{"formula": "AlCu", "case": "(001)-oriented film, thickness: approx. 13 Å, indexing: ordered cell", "xc": "GGA-PBE", "cell parameter a [Å]": 2.854, "lattice constant b [Å]": 8.736, "mean NN distance [Å]": 2.490, "thickness between the outermost atoms [Å]": 11.17}